Simulation summary

1. rhombohedral Bi2 Se1 Te2 (R3m), ultrathin sheet, layer count 2: PBE+D3(BJ) nearest-neighbor distance averaged over all atoms 3.018 Å, out-of-plane distance between the outermost atoms 17.32 Å, average spacing between adjacent layers 9.905 Å